crystal; case; method; remark; initial-state Zn 1s core-level binding energy shift relative to the Zn average in the defect-free film [eV]; Zn 1s binding energy shift without final-state effects, relative to the same atom in the absence of the defect [eV]
non-crystalline InGaZnO4; "Zn atom (bonded to 4 O; 2.90 Å from the defect) at interstitial H (charge +1; as a hydroxyl; nearest metals Zn at 2.4 Å, In at 2.7 Å, In at 2.9 Å, Zn at 2.9 Å and In at 2.9 Å)"; r²SCAN; "not checked against measurements; a learned potential made the glass; includes a lasting rearrangement of the glass; without the cell's charged background, about 0.2 eV higher per unit of positive charge; with the core hole its sign may differ"; -0.33; -0.20